DFT results

CaIrAl4Si2 (P4/mmm, tetragonal), point defect Sr_{Ca}, substitution level 1/4 by DFT (PBEsol) → energy of substitution -0.15 eV